a-InGaZnO4, Ga atom (neighbours O at 1.87, 1.88, 1.90 and 1.95 Å; nearest metal In at 3.01 Å; 2.47 Å from the defect) at interstitial H (charge +1; as a hydroxyl; nearest metals Ga at 2.5 Å, In at 2.6 Å, In at 2.8 Å, Zn at 2.8 Å and Ga at 2.8 Å) | r²SCAN ΔSCF (remark: not checked against measurements; a learned potential made the glass; without the cell's charged background, about 0.2 eV higher per unit of positive charge) | core-level Ga 2p binding-energy shift (relative to its element's mean in the defect-free film): 0.65 eV